formula	space group	case	functional	remark	result
reaction Ir(C2H4)2(Cp)* → Ir(C2H4)2* + (Cp)* on Ir(211) precovered with 7.7 O per nm²	-	A = 1.82 nm²	harmonic transition-state theory on optB88-vdW//rev-vdW-DF2	the same calculation in rev-vdW-DF2 missed its lab check on clean surfaces' barriers; the barrier may be too high, as the path starts above the reactants' lowest state; a lower path may have been missed; DFT didn't follow the whole path; may be too fast, as any rise to the separated fragments isn't counted	log₁₀ of the forward rate constant k_f (s⁻¹) at 200 °C -1.3; log₁₀ of the forward rate constant k_f (s⁻¹) at 300 °C 1.0; log₁₀ of the forward rate constant k_f (s⁻¹) at 400 °C 2.7
the aqueous cleavage of the W-O bond of WO2(OH)-OWO2OH (a cluster model of WO3) by acid hydrolysis with H3O⁺	-	no further explicit waters, etchant at 1 mol/L, hydrolysis	LC-ωPBE-D3(BJ)/SMD//B3LYP-D4	this method missed its lab check; rough, as its top isn't a saddle; the metal has fewer neighbors than in many solids, so may react far more easily than its film; the metal may hold too few waters; with so few waters the barrier may be far off; ωB97M-V's barriers on metals are below measured ones; forms with a further bridge, which can be much lower, were left out	Gibbs free energy barrier at 25 °C (largest rise from the reactants or any preceding minimum) 34.9 kJ/mol; lg(k/s⁻¹) per bond from Eyring theory at 25 °C and c(etchant) = 1 mol/L 6.7
germanium–germanium bond cleavage of Ge(OGeH3)(GeH3)2–GeH3 by HF2⁻ in water, modelling germanium under its native oxide	-	1 M etchant, +3 explicit H2O, direct reaction, no adduct formed	r2SCAN-D4/SMD//B3LYP-D4	this method missed its lab check; the change with temperature is unreliable; ωB97M-V's barriers for Ge and SiGe are far above those from measured etch rates	lg(k/s⁻¹) per bond from Eyring theory at 80 °C and c(etchant) = 1 mol/L -6.3
the reaction Al(CH3)2Cl* → Al(CH3)Cl* + CH3* on Al-terminated Al3Ta(110) precovered with 8.6 CH3 per nm²	-	1.4 nm² cell	harmonic transition-state theory on RPBE//rev-vdW-DF2	the layer has a lower arrangement that the search missed; the layer rearranges into a higher form than its reference, and a lower one may exist; may be too fast, as any rise to the separated fragments isn't counted	log10 of the unblocked reaction probability per gas-surface encounter at 300 °C (no blocking by the layer) -48.6
N added to a regular C-C bond near the SiO2/4H-SiC polar-face interface (model 4)	-	1.1 Å from the SiO2/4H-SiC(0001) Si-face interface (interface 1), on the 4H-SiC side	DFT-HSE06	one site in one model; the passivant doesn't stay bonded at the defect; the defect moves or rebonds away from this site; includes a wider rearrangement of the stack; this method missed its lab check	trap energy E_T − E_V for the +1/0 transition, with E_V of 4H-SiC 1.54 eV; trap energy E_T − E_V for the 0/-1 transition, with E_V of 4H-SiC 2.72 eV
diamond-cubic Ge	Fd-3m	Ta on Ge's site, charge +1, Ta relaxed off the site, like an interstitial beside a vacancy, no free-carrier scattering, 1e20 defects/cm³, 300 K, relaxation-time approximation	HSE06 (partly with r2SCAN force constants) + T-matrix and Boltzmann transport	the same calculation in r2SCAN missed its lab check on dopants that give free carriers; from a small supercell, whose images affect the defect strongly	phonon frequency f_50 at 50% of the accumulated κ_ph 0.82 THz; Λ_ph at 50% cumulative κ_ph 1500 nm
CoFe (equiatomic iron-cobalt)	No. 221	shear plane (110), shear direction [001], remaining stresses zero	DFT-PBEsol	not checked against measurements; in PBEsol an instability sets in before the peak	engineering shear strain at peak shear stress 24.5 %
monoclinic hafnium oxide	-	complex formed by O-site S and F at an interstitial site, charge 0, spin 1/2, on the O site with 3 Hf at a mean 2.08 Å, about C1 symmetry, nucleus: F with 3 Hf at 2.24 to 2.52 Å, 4 O at 2.38 to 2.55 Å and 1 S at 2.54 Å, part of the defect, 2.54 Å from the atom with the most spin	DFT-HSE06	this charge is never the stable one; in a test radical the isotropic part was over 25% off the all-electron value	¹⁹F isotropic hfc constant 25.9 MHz; ¹⁹F axial hyperfine parameter (A∥ − a_iso)/2 23.9 MHz
clean Rh(111) surface	-	band of the antisymmetric Mo-F stretch of F bonded to Mo and Rh (the higher in wavenumber of 2 such; one mode per cell) at the reacting site after the step MoF6 → MoF5* + F*, simulation cell of 1.0 nm²	DFT-PBEsol	not checked against measurements; the product may have lower forms	infrared intensity I_⊥ (per cell, field perpendicular to the surface plane) 0.0 km/mol
RhSi (rhodium silicide)	No. 62	bound Ar–vacancy pair, with the vacancy on the Rh site,, Ar at Rh vacancy, 3 Rh and 5 Si neighbours, host Si displaced off lattice sites, vacancy formation included, Ar gas and elemental Rh references	r2SCAN+rVV10 on rescaled r2SCAN geometries	not checked against measurements	solution energy without ZPE correction 8.41 eV; solution energy E_sol with r²SCAN ZPE 8.45 eV
gaseous Rh(Me-amd)(cod)	-	name: (1,5-cyclooctadiene)(N,N'-dimethylacetamidinato)rhodium	G0W0@ωB97X-D3(BJ)//ωB97X-D3(BJ)	not checked against measurements	electron binding energy of occupied level 13, numbered downward from the highest with degenerate levels taken together 12.6 eV; electron binding energy of occupied level 14, numbered downward from the highest with degenerate levels taken together 13.2 eV; electron binding energy of occupied level 15, numbered downward from the highest with degenerate levels taken together 13.9 eV; electron binding energy of occupied level 16, numbered downward from the highest with degenerate levels taken together 14.1 eV; electron binding energy of occupied level 17, numbered downward from the highest with degenerate levels taken together 14.5 eV; electron binding energy of occupied level 18, numbered downward from the highest with degenerate levels taken together 15.2 eV
ZnTe	F-43m	P on Te's site next to interstitial H, charge 0, C3v symmetry, local vibrational mode: the 3rd highest of 7 found about its light atoms, 2-fold degenerate	DFT-r2SCAN	the defect has a further local mode, which wasn't calculated	Δω_harm (H→D at the defect) -18.0 cm-1; harmonic H/D frequency ratio with the defect's H replaced by D 1.059
WSi2 (C11b), (114)[1-10] symmetric tilt GB, Mo on W site	-	energetically preferred site, 0.82 nm² of boundary area per solute atom	DFT-r2SCAN	-	d_min(Mo-Si) at the Mo solute 2.54 angstrom; d_min(Mo-W) at the Mo solute 3.09 angstrom; net Bader charge of the Mo solute 0.22 e; Voronoi atomic volume of segregated Mo 14.1 Å³
clean Si(100)-p(2×2) buckled-dimer surface after addition of 6.8 HCl per nm²	-	recoil ejection of H from the surface, 1.18 nm² slab at 0 K, H launched along the outward normal from 1.87 Å below the top atom, 1 bond to substrate Si	PBEsol on r2SCAN geometries	the same calculation in r2SCAN missed its lab check on differences between elements' cohesive energies	unrelaxed binding energy of H (cost of removal as a neutral atom, all atoms fixed) 3.46 eV
reaction NiCl2* → NiCl* + Cl* on Ni-terminated δ-Ni2Si(100) (axes b < a < c) precovered with 5.7 Cl per nm²	-	A = 1.05 nm²	rev-vdW-DF2	this method missed its lab check on clean surfaces' barriers; the saddle has no imaginary mode on a rigid slab	transition-state energy relative to the gas-phase reactant -2.58 eV; transition-state energy relative to that on the clean surface, both referenced to the gas phase 1.09 eV
Pca2₁ Hf0.5Zr0.5O2 with 6.25% Sr on cation sites, compensated by vacancies on 3.12% of O sites	-	lattice-matched to the polar phase's (111) plane under +2% biaxial strain, own minimum-energy orientation, cation disorder from a single Hf15Zr15Sr2O62 SQS	r2SCAN+rVV10	not checked against measurements; the best-oriented polar phase is strongly distorted	pseudocubic short-axis length 5.109 angstrom; middle pseudocubic lattice parameter 5.137 angstrom; longest pseudocubic lattice constant 5.267 angstrom
zinc-blende gallium arsenide	-	complex formed by Ga-site Be and the As vacancy, charge +1, spin 1/2, about Cs symmetry, nucleus: As with 4 Ga at 2.45 to 2.47 Å, 2.45 Å from the atom with the most spin	DFT-HSE06	this charge is never the stable one	C_Q(⁷⁵As) 19.9 MHz; electric field gradient asymmetry parameter 0.67; N↑ − N↓ in the atom's Voronoi cell 0.048 electrons; PAW-sphere s spin population of the atom 0.002 electrons; net p-electron spin within the atom's projector augmented-wave sphere 0.020 electrons; d-projected spin magnetization within the atom's PAW sphere 0.002 electrons
amorphous In-Ga-Zn oxide (In:Ga:Zn = 4:1:1)	-	O atom (neighbours Ga at 1.85 Å (which has 5 O), In at 2.17 Å (6 O), In at 2.23 Å (7 O), Zn at 2.46 Å (5 O); 2.44 Å from the defect) at interstitial H (charge -1; as H on metal; nearest metals Zn at 1.6 Å, In at 1.9 Å, Ga at 2.8 Å, In at 2.9 Å and Ga at 3.0 Å)	HSE06 on r2SCAN geometries	such values missed their lab check; a learned potential made the glass; usually not the lowest form at this charge; includes a lasting rearrangement of the glass	nuclear quadrupole coupling constant C_Q of ¹⁷O 3.85 MHz; quadrupolar asymmetry parameter η_Q 0.10
gas-phase conversion of CrO2Cl2 to CrO2(OOH)Cl via protonolysis by H2O2 with release of HCl	-	-	PW6B95-D3(BJ)//ωB97X-D3(BJ)	the same calculation in ωB97M-V missed its lab check on transition metals' reaction enthalpies	298 K reaction enthalpy 7.9 kJ/mol
the aqueous cleavage of the Si-O bond of Si(NH2)2(OH)-OSiH3 (a cluster model of silicon oxynitride) by H2F3⁻	-	3 further explicit waters, etchant at 1 mol/L, associative path	ωB97M-V/SMD//B3LYP-D4	this method missed its lab check	ΔG(INT3, adduct) vs. separated reactants at 25 °C -95.7 kJ/mol; ΔG(TS4) vs. separated reactants (Si–O cleavage, 25 °C) 0.7 kJ/mol; G(product complex) − G(separated reactants) at 25 °C -75.6 kJ/mol
GaN(0001) fully capped at the top Ga atoms by NH2 (three in four) and NH3 (one in four)	-	recoil ejection of NH3 from the surface, 2.521 eV center-of-mass recoil of NH3 along the outward normal, with its N atom 0.55 Å below the highest atom and 1 N-Ga bond to the substrate, cell area 1.05 nm², T = 0 K, one trajectory	r2SCAN molecular dynamics	may be off, as the trajectory didn't conserve energy well	magnetic moment summed over the atomic spheres of the NH3 at 10.3 fs 0.00 Bohr magnetons; magnetic moment summed over the atomic spheres of the NH3 at 23.8 fs 0.00 Bohr magnetons; magnetic moment summed over the atomic spheres of the NH3 at 40.3 fs 0.00 Bohr magnetons; magnetic moment summed over the atomic spheres of the NH3 at 59.8 fs 0.00 Bohr magnetons; magnetic moment summed over the atomic spheres of the NH3 at 82.3 fs 0.00 Bohr magnetons; magnetic moment summed over the atomic spheres of the NH3 at 107.8 fs 0.00 Bohr magnetons
hexagonal La2O3	P-3m1	Cu on La's site, charge -1, spin 1/2, about Cs symmetry, nucleus: Cu with 4 O at 1.93 to 2.12 Å and 2 La at 3.20 Å, part of the defect and with the most spin	PBEsol on HSE06 geometries	transition-metal guests' couplings missed their lab check; the orbital term is left out, and may be large	axial hyperfine parameter b of copper-63 (A∥ = a_iso + 2b) -202 MHz
wurtzite AlN doped with Mg on 6.25% of cation sites and charge-compensated by vacancies on 2.08% of the N sites	-	fully relaxed, one Al45Mg3N47 SQS, uniform switching through the layered hexagonal (P6_3/mmc) structure	DFT-PBEsol	-	P_sp (half the switching charge along c) 126.3 μC cm⁻²
clean RuAl(110)	-	C atom (bonded to 3 H and Si; one of 3 alike) of intact adsorbed SiMe3(OMe), at a coverage of 1.00/nm²	PBEsol ΔSCF on r2SCAN+rVV10 geometries	not checked against measurements; at best metastable, as a reacted form is lower; the hole is probably overscreened in this small cell; a charge-transfer final state, so the main line may lie higher	core-level C 1s binding-energy shift (relative to C bonded to 3 H and Si in gaseous SiMe3(OMe), after adding the adsorbate-free surface's work function) 0.15 eV
MgO	Fm-3m	Al on Mg's site next to B on Mg's site, charge +2, Cs symmetry, local vibrational mode: the 3rd highest of 4, mostly of atoms other than the defect's B and Al	DFT-r2SCAN	its lab check passed, but had no case like this	wave number within the harmonic approximation 863 cm-1; ω_harm (78-site cell, 1 k-point) 861 cm-1; harmonic local-mode frequency with boron-10 substituted for the defect's boron-11 atom 866 cm-1
(010) surface of fluorinated β-Ga2O3, 11.6 F atoms/nm²	-	ligand transfer F* + TiCl4 → Cl* + TiFCl3, which hands Cl to a top Ga atom (originally bonded to 3 F and 2 O), cell area 1.37 nm²	RPBE//r2SCAN+rVV10	not checked against measurements; the surface is metastable, as it has a lower form	energy of the most strongly bound state found relative to the separated reactants -0.11 eV; reaction energy from the strongest-bound state located to the separated products -0.35 eV
bare Ni(111)	-	etch step CCl4(g) → CCl3 (on 3 Ni) + Cl (on 3 Ni), where the CCl3 is held only through its Cl, with no bond from its C to the surface (CCl4 breaking its C-Cl bond), 0.83 nm² cell	r2SCAN+rVV10	a far lower form of the product probably exists	zero-point vibrational energy correction to the reaction energy, separated reactants to product -0.04 eV
attack of HF2⁻ on SiF3-OZr(OH)3 (a cluster representing zirconium silicate) that breaks the Si–O bond in water	-	microsolvated by 3 extra waters, 1 mol/L etchant, associative route	ωB97M-V/C-PCM//B3LYP-D4	this method missed its lab check; includes the metal's uptake of water; the metal may hold too few waters; forms with a further bridge, which can be much lower, were left out	Gibbs free energy of the reactant complex relative to the separated reactants at 25 °C -54.1 kJ/mol; G_rel of the 1st TS (forming Si–F bond, 25 °C, zero at separated reactants) -56.6 kJ/mol; Gibbs energy change from the separated reactants to the first intermediate (adduct) at 25 °C -88.6 kJ/mol; Gibbs free energy of the second transition state (H transfer) relative to the separated reactants at 25 °C -60.2 kJ/mol; relative free energy at 25 °C of the adduct formed as the second intermediate, with the sum of the isolated reactants set to zero -68.9 kJ/mol; free energy of the Si–F bond-forming transition state TS3 relative to the isolated reactants at 25 °C -46.4 kJ/mol
polar orthorhombic (space group No. 29) HfO2 co-substituted with La (12.5% of cation sites) and Si (6.25% of cation sites) plus compensating O-site vacancies (3.12% of O sites)	-	zero stress, single Hf26La4Si2O62 SQS, single domain, axis 1 ∥ long axis, axis 3 ∥ P (fluorite reference)	DFT-PBEsol	not checked against measurements	second-order elastic constant C11 289 GPa; second-order elastic constant C22 332 GPa; second-order elastic constant C33 319 GPa; second-order elastic constant C23 127 GPa; second-order elastic constant C13 100 GPa; second-order elastic constant C12 133 GPa
(100) surface of AgCl	-	reaction Ag* + Cl* + CH3OH(g) → Ag(OCH3)* + HCl(g) at a top Ag atom (originally bonded to 4 Cl), cell area 1.81 nm²	RPBE//r2SCAN+rVV10	not checked against measurements; the whole slab distorted, so it may not be the real surface	ligand uptake energy (negative = exothermic) 1.19 eV
NaCl-type Al0.67Sc0.33N with 4.17% Ca and 4.17% Ti substitution on the cation sublattice	-	fully relaxed, single Al28Sc16Ti2Ca2N48 SQS	DFT (LDA)	the same calculation in r2SCAN+rVV10 missed its lab check	E − E_wz -7.6 meV per formula unit
Al3 Ru2	No. 139	vacancy-mediated Bi diffusion, starting from an Bi_Ru–V_Ru pair, whose minimum-energy arrangement puts Bi on the Al sublattice	RPBE on r2SCAN geometries	the same calculation in r2SCAN missed its lab check; an upper bound	extrinsic diffusion activation energy (fixed vacancy concentration) 2.58 eV